ML GaTe/Re (10-10) was studied in r2SCAN+rVV10 with HSE06 band edges (remark: the sheet didn't stay whole; this method failed a lab check: a barrier's change between two contacts, against spectra), where its electron injection barrier equals 0.906 eV and its hole injection barrier equals 1.216 eV.
Within r2SCAN+rVV10 with HSE06 band edges, Hf3Ge2 (110) on ZrS2 (0001) (remark: this method failed a lab check: a barrier's change between two metals on one substrate) is found to have an electron injection barrier of 0.18 eV and a hole injection barrier of 1.49 eV.
Within r2SCAN+rVV10 with HSE06 band edges, BaGeO3 (001)/LaCuO2 (11-20) is found to have a valence band lineup (BaGeO3 measured from LaCuO2) of -2.38 eV and a conduction band lineup (BaGeO3 measured from LaCuO2) of -0.70 eV.
Si (110) contacted by Ni2Si, with P segregated at the interface was studied in r2SCAN with HSE06 band edges (remark: this method failed its lab check), where its electron injection barrier equals 0.35 eV and its hole injection barrier equals 0.77 eV.
a Ta (110)/CuInO2 (01-12) junction was studied in r2SCAN+rVV10 (remark: this method failed a lab check: work of separation), where its work of separation equals 2.94 J m⁻².
I4/mmm KrF2(101) on F-43m ZnSe(110) was studied in r2SCAN+rVV10 with HSE06 band edges, where its valence band lineup (KrF2 measured from ZnSe) equals -2.22 eV and its conduction band lineup (KrF2 measured from ZnSe) equals 0.08 eV.
Within r2SCAN+rVV10, Fm-3m Pd(110) on Fddd Sc2Se3(001) (remark: this method failed a lab check: work of separation) is found to have a work of separation of 2.11 J m⁻².
SiC (111)B [F-43m]/Li2O (111) was studied in r2SCAN+rVV10 with HSE06 band edges, where its valence band lineup (SiC measured from Li2O) equals 1.33 eV and its conduction band lineup (SiC measured from Li2O) equals -3.12 eV.